Simulation summary

Within r²SCAN, wurtzite GaP in P63mc is found to have a Ga RMS displacement per axis at 298 K of 0.082 Å and a P RMS displacement per axis at 298 K of 0.077 Å.
Within r2SCAN+U, MnTiO3 (manganese titanate) in R3c, no. 161 is found to have a Mn RMS displacement per axis at 298 K of 0.078 Å, a Ti RMS displacement per axis at 298 K of 0.062 Å and an O RMS displacement per axis at 298 K of 0.076 Å.
Within r2SCAN+rVV10, FeTe (iron telluride) in Cmme, no. 67 is found to have a Fe RMS displacement per axis at 298 K of 0.112 Å and a Te RMS displacement per axis at 298 K of 0.112 Å.
Ba3AlAs3 in Cmce, no. 64 was studied in r2SCAN+rVV10, where its Ba RMS displacement per axis at 298 K equals 0.115 Å, its Al RMS displacement per axis at 298 K equals 0.102 Å and its As RMS displacement per axis at 298 K equals 0.111 Å.
Within r2SCAN+rVV10, Ca4MgSe5 in R-3m, no. 166 is found to have a Ca RMS displacement per axis at 298 K of 0.093 Å, a Mg RMS displacement per axis at 298 K of 0.113 Å and a Se RMS displacement per axis at 298 K of 0.089 Å.
Li4Sr3Ge2N6 in C2/m, no. 12 was studied in r²SCAN, where its Li RMS displacement per axis at 298 K equals 0.113 Å, its Sr RMS displacement per axis at 298 K equals 0.099 Å, its Ge RMS displacement per axis at 298 K equals 0.065 Å and its N RMS displacement per axis at 298 K equals 0.085 Å.
InSb3F18 in P-3c1, no. 165 was studied in r2SCAN+rVV10, where its In RMS displacement per axis at 298 K equals 0.107 Å, its Sb RMS displacement per axis at 298 K equals 0.107 Å and its F RMS displacement per axis at 298 K equals 0.141 Å.
Ba2SrF8 in C2/m, no. 12 was studied in r²SCAN, where its Ba RMS displacement per axis at 298 K equals 0.097 Å, its Sr RMS displacement per axis at 298 K equals 0.103 Å and its F RMS displacement per axis at 298 K equals 0.130 Å.
Within r²SCAN, Y2SiO5 (yttrium orthosilicate) in Pnma, no. 62 is found to have an Y RMS displacement per axis at 298 K of 0.064 Å, a Si RMS displacement per axis at 298 K of 0.079 Å and an O RMS displacement per axis at 298 K of 0.076 Å.
ZnGeF6 (zinc hexafluorogermanate) in P-31c, no. 163 was studied in r²SCAN, where its Zn RMS displacement per axis at 298 K equals 0.088 Å, its Ge RMS displacement per axis at 298 K equals 0.076 Å and its F RMS displacement per axis at 298 K equals 0.103 Å.
SrCu2Ga in R-3m, no. 166 was studied in r²SCAN, where its Sr RMS displacement per axis at 298 K equals 0.118 Å, its Cu RMS displacement per axis at 298 K equals 0.100 Å and its Ga RMS displacement per axis at 298 K equals 0.114 Å.
Ca2Cu2Ga in Immm, no. 71 was studied in r²SCAN, where its Ca RMS displacement per axis at 298 K equals 0.107 Å, its Cu RMS displacement per axis at 298 K equals 0.108 Å and its Ga RMS displacement per axis at 298 K equals 0.106 Å.
CaMg4S5 in C2/m, no. 12 was studied in r²SCAN, where its Ca RMS displacement per axis at 298 K equals 0.084 Å, its Mg RMS displacement per axis at 298 K equals 0.098 Å and its S RMS displacement per axis at 298 K equals 0.083 Å.
Gd2VO4(AsO4) in I-4m2 was studied in r²SCAN, where its Gd RMS displacement per axis at 298 K equals 0.069 Å, its V RMS displacement per axis at 298 K equals 0.068 Å, its As RMS displacement per axis at 298 K equals 0.067 Å and its O RMS displacement per axis at 298 K equals 0.096 Å.
Within r²SCAN, Ca4MgAu in F-43m, no. 216 is found to have a Ca RMS displacement per axis at 298 K of 0.150 Å, a Mg RMS displacement per axis at 298 K of 0.144 Å and an Au RMS displacement per axis at 298 K of 0.163 Å.
Within r²SCAN, SrZnOTe in P63mc is found to have a Sr RMS displacement per axis at 298 K of 0.100 Å, a Zn RMS displacement per axis at 298 K of 0.110 Å, an O RMS displacement per axis at 298 K of 0.104 Å and a Te RMS displacement per axis at 298 K of 0.099 Å.
Within r²SCAN, Sr4Hf3SnO12 in P-1, no. 2 is found to have a Sr RMS displacement per axis at 298 K of 0.084 Å, a Hf RMS displacement per axis at 298 K of 0.054 Å, a Sn RMS displacement per axis at 298 K of 0.052 Å and an O RMS displacement per axis at 298 K of 0.087 Å.
NiS2O6F2 in P-3, no. 147 was studied in r2SCAN+U+rVV10, where its Ni RMS displacement per axis at 298 K equals 0.100 Å, its S RMS displacement per axis at 298 K equals 0.099 Å, its O RMS displacement per axis at 298 K equals 0.122 Å and its F RMS displacement per axis at 298 K equals 0.139 Å.
Within r²SCAN, LiSr2Be(B2O5)(BO3) in P21/c, no. 14 is found to have a Li RMS displacement per axis at 298 K of 0.127 Å, a Sr RMS displacement per axis at 298 K of 0.091 Å, a Be RMS displacement per axis at 298 K of 0.088 Å, a B RMS displacement per axis at 298 K of 0.085 Å and an O RMS displacement per axis at 298 K of 0.103 Å.
FeS2O6 (iron(II) dithionate) in P-1, no. 2 was studied in r2SCAN+U, where its Fe RMS displacement per axis at 298 K equals 0.102 Å, its S RMS displacement per axis at 298 K equals 0.106 Å and its O RMS displacement per axis at 298 K equals 0.129 Å.
CoP in Pnma was studied in r²SCAN, where its Co RMS displacement per axis at 298 K equals 0.063 Å and its P RMS displacement per axis at 298 K equals 0.061 Å.
BaYGe4N7 in P63mc was studied in r²SCAN, where its Ba RMS displacement per axis at 298 K equals 0.085 Å, its Y RMS displacement per axis at 298 K equals 0.062 Å, its Ge RMS displacement per axis at 298 K equals 0.058 Å and its N RMS displacement per axis at 298 K equals 0.082 Å.
Bi2GeSe4 in R3m, no. 160 was studied in r2SCAN+rVV10, where its Bi RMS displacement per axis at 298 K equals 0.113 Å, its Ge RMS displacement per axis at 298 K equals 0.128 Å and its Se RMS displacement per axis at 298 K equals 0.112 Å.
BaSrCa2Sb2O in I4mm was studied in r2SCAN+rVV10, where its Ba RMS displacement per axis at 298 K equals 0.098 Å, its Sr RMS displacement per axis at 298 K equals 0.101 Å, its Ca RMS displacement per axis at 298 K equals 0.094 Å, its Sb RMS displacement per axis at 298 K equals 0.091 Å and its O RMS displacement per axis at 298 K equals 0.099 Å.